InP (indium(III) phosphide), (110) face, film thickness 6.2 Å by DFT-PBEsol → surface energy 0.7 J/m² [measured: surface energy = 0.86 J/m² ((110) face, fracture surface energy)]
monoclinic As$_4$NbTa [Cm, no. 8], (010) face, film thickness 8.4 Å by MACE-MPA-0 (machine-learned potential) → surface energy 1.6 J/m²
Ga2NAs [Pmn21], (100) surface, 5.4 Å film by DFT-PBEsol → surface energy 0.8 J/m²
ZrPtSi [Pnma], (001) surface, 18.8 Å film by rev-vdW-DF2 (remark: doubtful: it includes the strain energy of another functional's geometry) → surface energy 2.6 J/m²
orthorhombic GePdPtSi [Pmn2$_1$, no. 31], (100) face, film thickness 7.2 Å by DFT-PBE → surface energy 1.2 J/m²
TiAs [P63/mmc], (11-20) surface, 3.6 Å film by PET-OMat-S (machine-learned potential) → surface energy 0.9 J/m²
rhombohedral BaCP$_2$ [R$\bar{3}$m, no. 166], (10$\bar{1}$0) face, film thickness 4.5 Å by MACE-MPA-0 (machine-learned potential) → surface energy 0.2 J/m²
Ga2Al2GeO8 [C2/m], (001) surface, 15.2 Å film by DFT-PBEsol → surface energy 1.5 J/m²
tetragonal CHfNNb [P4/mmm, no. 123], (110) face, film thickness 11.2 Å by DFT-PBE → surface energy 1.5 J/m²
tetragonal InN$_4$Sc$_2$Y [I4/mmm, no. 139], (100) face, film thickness 4.6 Å by PET-MAD-S 1.6 (machine-learned potential) → surface energy 1.0 J/m²
FeB-type YNi [Pnma], (010) surface, 8.1 Å film by DFT-PBEsol → surface energy 1.4 J/m²
monoclinic IrSi$_2$Ti [P2$_1$/m, no. 11], (010) face, film thickness 4.0 Å by PET-MAD-S 1.6 (machine-learned potential) → surface energy 1.6 J/m²